Computed values

| crystal | space group | theory | result |
|---|---|---|---|
| inverse perovskite Sc3InN | - | the RPA on formation and cohesion (on r²SCAN's orbitals) | cohesive energy by the RPA 4.97 eV per atom |
| NiVO4 | C2/c | HSE06 | largest atomic moment 0.91 μB; magnetisation 0.00 T; lead of parallel spins over the best other order 0.0 meV per magnetic atom |